{"formula": "ramsdellite MnO2", "sg": "Pnma", "case": "+3% biaxial strain in the (001) plane, other dimensions held", "xc": "DFT-PBE", "mean nearest-neighbor separation [Å]": 1.926, "distance from oxygen to the closest atom in its first coordination shell [Å]": 1.923, "distance from oxygen to the furthest atom in its first coordination sphere [Å]": 1.950}
{"formula": "Ni₃Pt₄Pd", "sg": "P4mm", "xc": "DFT-PBE", "DOS near EF (about ±0.2 eV) [states/eV per atom]": 1.463, "spin polarization near the Fermi level [%]": -42.07, "maximum spin magnetic moment on a single atom [Bohr magnetons]": 0.776}